Compound  Theory  Remark  Result
NdRhO₃ (100) with a TaB₂ (10-11) overlayer  r2SCAN+rVV10  this method failed a lab check: work of separation  work of interfacial separation 2.87 J m⁻²
(Yb,Mg)O_x-inserted amorphous SiO₂/HfO₂ (inserted cations: 75% Yb, 25% Mg)  r²SCAN  a learned potential made the glass  change in threshold voltage -0.277 V; thickness increase 2.20 angstrom; formation energy per cation from the crystalline oxide 0.157 eV
YSe (100) on GaSb (100)  r2SCAN+rVV10 with HSE06 band edges  this method failed a lab check: a barrier's change between two metals on one substrate  barrier height Φ_Bn 0.669 eV; barrier height Φ_Bp -0.0544 eV
NiAs (10-11) with a MnPt (110) overlayer  r2SCAN+rVV10  -  work of interfacial separation 3.19 J m⁻²; shortest nearest-neighbour distance across the interface 2.46 angstrom; work function of MnPt minus that of NiAs -0.0155 eV
SbTi/ZrO₂ stack  r2SCAN with HSE06 band edges  a learned potential made the glass; doubtful  barrier height Φ_Bp 4.01 eV
Tl (0001) on a N-terminated Ta₂N (−12−11) substrate  r2SCAN+rVV10  -  work of separation (WoS) 1.42 J m⁻²; interfacial work of adhesion (bounded above by 2γ of the metal) 0.938 J m⁻²; contact angle θ 0 degrees; interfacial separation 1.81 angstrom
Fd-3m Si(111) on I41/amd ZrSiO4(100)  r2SCAN+rVV10  -  shortest nearest-neighbour distance across the interface 1.79 angstrom
LiBr (100) with a Cr₅B₃ (001) overlayer  r2SCAN+rVV10  this method failed a lab check: work of separation  work of interfacial separation 0.854 J m⁻²
MoSeS/Mo₀.₅W₀.₅Se₂ bilayer  r2SCAN+rVV10 with HSE06 band edges  -  band offset CBM(MoSeS) − CBM(Mo₀.₅W₀.₅Se₂) -0.652 eV
SrAs (10-10) with an Ag (100) overlayer  r2SCAN+rVV10  this method failed a lab check: work of separation  work of interfacial separation 1.32 J m⁻²
HfTe₂/ML MoSe₂ contact  r2SCAN+rVV10 with HSE06 band edges  this method failed a lab check: a barrier's change between two contacts, against spectra  barrier height Φ_Bn 1.04 eV; barrier height Φ_Bp 0.762 eV
Ge (100) covered by SrSnO₃ (101), coincidence cell 3  r2SCAN+rVV10 with HSE06 band edges  -  band offset VBM(SrSnO₃) − VBM(Ge) -3.00 eV; band offset CBM(SrSnO₃) − CBM(Ge) -0.101 eV